Simulation summary

BLYP gives BaIr2In9 (P6/mmm, no. 191) a density of states N(E) averaged over approximately EF ± 0.4 eV of 0.280 states/eV per atom.
AM05 predicts that Fe5Co3 (R-3m, no. 166) has a density of states N(E) averaged over approximately EF ± 0.4 eV of 0.685 states/eV per atom, a spin polarization around the Fermi energy of -43.85 % and a maximum local spin moment of 2.715 Bohr magnetons.
DFT-r2SCAN gives HfRu2Ge (Fm-3m, no. 225) a density of states N(E) averaged over approximately EF ± 0.4 eV of 0.177 states/eV per atom.
DFT-PBEsol predicts that Au3Ag7Zn (P3) (remark: doubtful) has a density of states N(E) averaged over approximately EF ± 0.4 eV of 0.247 states/eV per atom.
DFT-r2SCAN gives a neutral yttrium-on-scandium antisite defect in YScCu (I4mm, no. 107) (27 atoms per supercell) a density of states N(E) averaged over approximately EF ± 0.4 eV of 1.042 states/eV per atom.
DFT-r2SCAN gives Sn substituting for Bi in MgCu4Bi (F-43m) (25% Sn) a density of states N(E) averaged over approximately EF ± 0.4 eV of 0.286 states/eV per atom.
DFT-r2SCAN gives a neutral Sn vacancy in PtSnTe (Pca21) (24-atom cell) (remark: doubtful: the average over energy may be far from the value at the Fermi level itself, and can even change the other way) a density of states N(E) averaged over approximately EF ± 0.4 eV of 0.248 states/eV per atom.
DFT (LDA) gives a neutral In interstitial in In9Sn2Bi (P4/mmm) (24-atom cell) a density of states N(E) averaged over approximately EF ± 0.4 eV of 0.470 states/eV per atom.